When HfSnO4 (C2/m) is calculated with optB88-vdW, the formation energy is -2.75 eV/atom.
When a two-dimensional structure of ordered Cd₀.₅Zn₀.₅ClBr (Cm) (1 monolayer) is calculated with SCAN (remark: doubtful: it includes the strain energy of another functional's geometry), the formation energy is -1.18 eV/atom.
We ran r2SCAN on NbAsO₅ (niobium oxide arsenate) (P4/nmm) (remark: doubtful: it includes the strain energy of another functional's geometry) and found that its formation energy is -2.04 eV/atom.
When a two-dimensional structure of ZrTiNTe₂ (R3m) (1 monolayer) is calculated with LDA, the formation energy is -1.24 eV/atom.
We ran PBEsol on PbSn₃Cs₄Cl₁₂ (Im3̄m) and found that its formation energy is -1.50 eV/atom.
We ran PBE+D3 on In₃Sb₃SeTe₅S₃ (Cm) and found that its formation energy is -0.34 eV/atom.
We ran PBE on rock-salt HfC (Fm-3m) (remark: doubtful: it includes the strain energy of another functional's geometry) and found that its formation energy is -0.99 eV/atom. In the lab, it shows a formation enthalpy of -208 kJ/mol (fcc metal sublattice, 298 K).
When HfO2 (P42/nmc) is calculated with r2SCAN, the formation energy is -3.75 eV/atom. As measured, HfO2 (phase not stated) has a formation enthalpy of -3.78 eV/atom.
When PdAsP (Cc) is calculated with PET-OMat-S (machine-learned potential), the formation energy is -0.34 eV/atom.
We ran PBEsol on In₂ScYN₄ (Pmm2) and found that its formation energy is -0.89 eV/atom.
We ran PBE+D3(BJ) on WCu₂S₂Se₂ (Cmm2) and found that its formation energy is -0.34 eV/atom.
When TiSiO₄ (titanium orthosilicate) (Pmn2₁) is calculated with PBEsol (remark: doubtful: it includes the strain energy of another functional's geometry), the formation energy is -2.92 eV/atom.
When a two-dimensional structure of ordered WSe₁.₅S₀.₅ (Cm) (1 monolayer) is calculated with vdW-DF (remark: doubtful: it includes the strain energy of another functional's geometry), the formation energy is -0.43 eV/atom.
We ran r2SCAN on ZnCdMgO₃ (Cm) and found that its formation energy is -1.89 eV/atom.
We ran PBE on PbCl2-type barium fluoride and found that its formation energy is -3.82 eV/atom. As measured, BaF2 (Fm-3m) has a formation enthalpy of -286.9 kcal/mol (single crystal, 298 K).
When CoIr (C2/m) is calculated with MACE-MPA-0 (machine-learned potential), the formation energy is 0.03 eV/atom.
We ran PET-MAD-S 1.6 (machine-learned potential) on ZrTiSi4 (F222) and found that its formation energy is -0.49 eV/atom.
When MoHfAs₂ (Imm2) is calculated with PET-OMAD-S (machine-learned potential), the formation energy is -0.66 eV/atom.
When ordered WSe₁.₂₅Te₀.₇₅ (P3m1) is calculated with PBE+D3(BJ), the formation energy is -0.36 eV/atom.
When SnSTe (P3m1) is calculated with PET-OMat-S (machine-learned potential) (remark: doubtful: it includes the strain energy of another functional's geometry), the formation energy is -0.15 eV/atom.
We ran LDA on Ga₆N₅P (P3m1) (remark: doubtful: it includes the strain energy of another functional's geometry) and found that its formation energy is -0.52 eV/atom.
We ran r2SCAN on α-germanium selenide (remark: doubtful: it includes the strain energy of another functional's geometry) and found that its formation energy is -0.19 eV/atom. In the lab, it shows a formation enthalpy of -50.3 kJ/mol (298.15 K).
When hexagonal lanthanum chloride is calculated with PET-OMat-S (machine-learned potential), the formation energy is -2.63 eV/atom. When LaCl3 (P63/m) is measured, the formation enthalpy is -1072.2 kJ/mol (298 K).
We ran PBE+D3 on ordered Cs₀.₅K₀.₅MgF₃ (Fm3̄m) and found that its formation energy is -3.29 eV/atom.
We ran PET-MAD-S 1.6 (machine-learned potential) on Cs2ScInF6 (Fm-3m) and found that its formation energy is -3.33 eV/atom.
We ran PBE on LaB₅C (P4mm) and found that its formation energy is -0.33 eV/atom.
When Zn₂CdS₂Se (Imm2) is calculated with PBEsol, the formation energy is -0.69 eV/atom.
When NbMoCo2Si2 (Pmn21) is calculated with SevenNet-l3i5 (machine-learned potential), the formation energy is -0.65 eV/atom.
We ran MACE-MPA-0 (machine-learned potential) on SnHgN₂ (R3m) and found that its formation energy is 0.69 eV/atom.
We ran SevenNet-0 (machine-learned potential) on Al₄BSb₂As₃ (Imm2) and found that its formation energy is -0.18 eV/atom.
When ordered CuI₀.₂₅Br₀.₇₅ (P4̄3m) is calculated with PBEsol, the formation energy is -0.31 eV/atom.
We ran SevenNet-l3i5 (machine-learned potential) on ecandrewsite (zinc metatitanate) and found that its formation energy is -2.38 eV/atom. In the lab, it shows a formation enthalpy of -309.1 kcal/mol, or -2.681 eV/atom (298 K).